Computed values

We ran r²SCAN on VCo2Pt2 (space group Cmcm) and found that its vanadium electric field gradient (EFG) asymmetry parameter is 0.46.

When SnV4Te8 (space group F-43m) is calculated with r2SCAN + SOC, the μ_orb of V (spins ∥ [110]) is -0.018 μB.

We ran r²SCAN on the interface between Mo3Be and SiO2 (remark: a learned potential made the glass) and found that its unrelaxed work of adhesion is 1.721 J/m².

When the La_Ba defect in BaAu2O4 (space group I4_1/a) (chemical potentials set by the host's decomposition products) is calculated with r2SCAN with HSE06 band edges (remark: further charges may be stable), the ΔHf (EF = E_VBM + Eg/2) is 0.71 eV.

We ran r²SCAN on the 193Ir Mössbauer parameters of Ca2La3Ir2 (space group C2/m) and found that its quadrupole splitting ΔEQ of Ir is -1.71 mm/s, its electric field gradient Vzz at Ir is -11.1 ×10²¹ V/m² and its iridium electric field gradient (EFG) asymmetry parameter is 0.03.

When Cr2FeNi (space group Cmm2) is calculated with r²SCAN, the electric field gradient Vzz at Fe is 4.05 ×10²¹ V/m², the iron electric field gradient (EFG) asymmetry parameter is 0.89, the electric field gradient Vzz at Ni is 1.60 ×10²¹ V/m², the nickel electric field gradient (EFG) asymmetry parameter is 0.42, the magnitude of CQ(Ni) is 6.25 MHz and the highest Ni NQR frequency is 3.22 MHz.

We ran r2SCAN with HSE06 band edges on the Sn_Sb defect in BaSb2B2O7 (space group R32) (at the chemical potential limit most favorable to the defect) and found that its formation energy in the +1 charge state with the Fermi level at the valence band maximum is 1.06 eV.

When Zn (0001)/TiSi (210) is calculated with r2SCAN+rVV10, the min(W_sep, 2γ_metal) is 1.51 J/m².

We ran r²SCAN on Y2MnCuC (space group P4/mmm) and found that its Curie–Weiss temperature is 461 K.

When monolayer HfSe2 on Cu(100) is calculated with r2SCAN+rVV10, the E_vac(with sheet) − E_vac(without sheet) is 0.260 eV.

We ran r²SCAN on CuMnGaSe3 (space group Cm) and found that its 1D u_rms(Cu) at 0 K is 0.055 Å, its 1D u_rms(Mn) at 0 K is 0.052 Å, its 1D u_rms(Ga) at 0 K is 0.045 Å and its 1D u_rms(Se) at 0 K is 0.044 Å.

When Cu2CdSnSe2S2 (space group Fmm2) is calculated with HSE06 + SOC, the undoped Seebeck coefficient α at 600 K (scattering rate ∝ DOS) is -691 μV K⁻¹ and the undoped Seebeck coefficient α at 900 K (scattering rate ∝ DOS) is -452 μV K⁻¹.

When the Si_Ga defect in BaZnGaF7 (space group P2_1/c) (at the chemical potential limit most favorable to the defect) is calculated with r2SCAN with HSE06 band edges (remark: further charges may be stable), the ΔHf (EF = E_VBM + Eg/2) is -0.64 eV.

When the Ca_i defect in calcium metavanadate (space group C2/m) is calculated with r2SCAN with HSE06 band edges (remark: further charges may be stable), the transition level ε(2+/1+) measured from the VBM is 3.30 eV and the transition level ε(2+/1+) measured down from the CBM is 1.20 eV.

We ran HSE06 + SOC on BiTeSe3 (space group P2_1/m) and found that its undoped Seebeck coefficient α at 300 K (scattering rate ∝ DOS) is 14 μV K⁻¹, its undoped Seebeck coefficient α at 600 K (scattering rate ∝ DOS) is 16 μV K⁻¹ and its undoped Seebeck coefficient α at 900 K (scattering rate ∝ DOS) is 14 μV K⁻¹.

We ran r2SCAN+rVV10 with HSE06 band edges on La on Ba's site in BaBi2O4 (space group C2/m) (in the growth that favours it most) (remark: further charges may be stable) and found that its formation energy in the +1 charge state with the Fermi level at the valence band maximum is -2.09 eV and its formation energy in the 0 charge state with the Fermi level at the valence band maximum is 1.60 eV.